NaBaTa2O6 (C2/m, monoclinic), C(O) (site 2 of 2), 1 in 18; r2SCAN; ΔE_sub 5.76 eV
InGa3Te2Se2 (Cm, monoclinic), two-dimensional structure, 1 layer; GW (G0W0 from r²SCAN); calculated Eg^dir 2.282 eV
InAlTe3 (Cc, monoclinic); r2SCAN; calculated Eg^dir 1.481 eV
Ba2VS4 (I4/mmm, tetragonal), Nb(V), 1 in 5; HSE06; total magnetization of the cell 5 μB; highest spin moment of any atom 1.264 μB
Be6CdHgS8 (F-43m, cubic); r2SCAN; formation energy per atom -0.94 eV per atom
IrSn4 (C2/m, monoclinic), V(Sn)^{0}, 30-atom cell, Ir-rich; PET-MAD-S 1.6 (machine-learned potential); ΔEf 0.57 eV
HfZrTi2Pd4Cu4Al4 (I-42m, tetragonal); LAK; mean density of states in a window of roughly ±0.4 eV centred on EF 0.406 states/eV per atom
CrW5Os2S8 (P1); MACE-MPA-0 (machine-learned potential); Voigt–Reuss–Hill shear modulus 48.12 GPa; isotropic Young's modulus in the Voigt–Reuss–Hill (VRH) scheme 130.1 GPa; highest zone-center phonon frequency of the computed cell 386.1 cm-1; Voigt-Reuss-Hill Poisson ratio ν_VRH 0.352; polycrystalline longitudinal elastic wave velocity vl 4.429 km s⁻¹; transverse wave speed cT in a polycrystalline solid 2.118 km s⁻¹
Li2TlAlSe4 (I-4, tetragonal), V(Se)^{0}, 32-atom cell, from the pure elements; SevenNet-l3i5 (machine-learned potential); ΔEf 1.62 eV
(110)-oriented alpha-zirconium monosilicide surface (Pnma, orthorhombic), 5.0 Å film; r2SCAN; average distance from each atom to its closest neighbor 2.557 Å; height difference between the highest and lowest nuclei in the film 4.806 Å; min. internuclear distance 2.356 Å
(110)-oriented Sc4ZrRh surface (C2/m, monoclinic), 6.3 Å film; r2SCAN; work function 3.02 eV
Hf4GaC2Se (P-6m2); r²SCAN+SOC; mean density of states in a window of roughly ±0.4 eV centred on EF 0.234 states/eV per atom